monoclinic Cd₇Mg₁₆PbSe₁₆Te₈ [Pm] by HSEsol -> volume per atom 28.9 Å3/atom